DFT results

At the PBEsol level, AgCdHgBSe4 (I-4) (+2% [100] uniaxial strain) shows a strain energy Es of 1.039 meV/atom and a uniaxial stress σ (positive in tension) of 0.731 GPa.
According to r2SCAN, Li4ZrS4 (I-42m) has an elastic stiffness constant C13 of 17.50 GPa, an elastic stiffness constant C33 of 31.31 GPa, an elastic stiffness constant C44 of 12.34 GPa, a Poisson's ratio from the Hill-averaged bulk and shear moduli of 0.269, a longitudinal wave velocity of the polycrystalline aggregate of 4.701 km s⁻¹ and a polycrystalline transverse sound velocity of 2.641 km s⁻¹.
At the r2SCAN level, Cu2ZnSiS3Te (P1) shows a CBM effective mass of 0.25 mₑ.
According to PET-MAD-S 1.6 (machine-learned potential), the W-Pt compound W8Pt (I4/mmm) has a formation enthalpy of 0.02 eV per atom.
According to vdW-DF-cx, ScZrTaO6 (scandium zirconium tantalum oxide) (P4_2nm) (sheared by +1.5% between the [001] and [110] axes) has a calculated lowest direct bandgap of 3.401 eV.
According to r2SCAN, Fe9Co2Ni (P4/mmm) has a net magnetic moment μ of 2.42 μB per atom.
According to HSE06, RuAuF6 (P-31c) has a calculated VBM–CBM gap of 0.94 eV.
At the PBEsol+SOC level, the Fe-Cd-Al-Ga compound FeCd2Al3Ga3 (P-62m) shows a DOS near EF (about ±0.2 eV) of 0.517 states/eV per atom, a maximum local spin moment of 0.457 μB and a largest absolute orbital contribution to an atom's magnetic moment of 0.013 μB.
At the SevenNet-0 (machine-learned potential) level, ZnMgAsO4F (C2/c) (remark: without LO-TO splitting) shows a maximum zone-center phonon frequency (no LO-TO splitting) of 837 cm-1.
According to r2SCAN, CsIn5S8 (cesium indium sulfide) (C2/m) has a cell volume per atom of 24.5 Å^3/atom.
According to DD-RSH-CAM, H-type La2Si2O7 (P-1) has a calculated lowest direct bandgap of 8.614 eV.
According to r2SCAN, ZrTi2W (P4/mmm) has a formation enthalpy of 0.07 eV per atom.
At the PBEsol level, Mn2CSb (P63/mmc) shows a cell volume per atom of 12.6 Å^3/atom.
According to HSE06, SrCaS2O8 (R-3) (-1.6% uniaxial strain along [0001]) has a cell volume per atom of 13.0 Å^3/atom.
According to LDA, a sheet of OsReO6 has a net magnetic moment μ of 0.12 μB per atom.
According to LDA, the Fe-Pb compound Fe5Pb (P4/mmm) (remark: doubtful: it includes the strain energy of another functional's geometry) has a formation enthalpy of 0.42 eV per atom.
At the LDA level, In3Sc2N5 (C2/m) (+1% uniaxial strain along [001]) shows a CBM effective mass of 0.18 mₑ.
At the r2SCAN level, BaSbH (P1) (-1.5% biaxial strain in the (010) plane) (remark: doubtful) shows an orientationally averaged effective hole mass (harmonic average) of 0.464 mₑ.
According to PET-OMat-S (machine-learned potential), Sn2GeTeSe3 (P1) (ordered P1 structure with 46% unlike-atom pairs) has a polycrystalline transverse sound velocity of 1.375 km s⁻¹ and a Debye temperature ΘD from the average sound velocity of 150.3 K.
At the RS-DDH+SOC level, body-centered cubic argon shows a calculated VBM–CBM gap of 14.06 eV. In experiments on Ar (solid, Fm-3m), the band gap is 14.16 eV (4.2 K, exciton absorption series limit).
At the r²SCAN+D3(BJ) level, C16H8N2 (P-1) (at 1.5 GPa) shows a calculated lowest direct bandgap of 1.445 eV.
At the optB88-vdW level, HfTa2VC3 (hafnium tantalum vanadium carbide) (R3m) shows a DOS near EF (about ±0.2 eV) of 0.637 states/eV per atom.
According to PBEsol, the Sc-Mn-Pt compound ScMn3Pt12 (P4/mmm) has a formation enthalpy of -0.50 eV per atom.
According to HISS, the Mn-Pt-Cu compound MnPtCu2 (P4/mmm) (at 2.5 GPa) has a calculated VBM–CBM gap of 0.00 eV.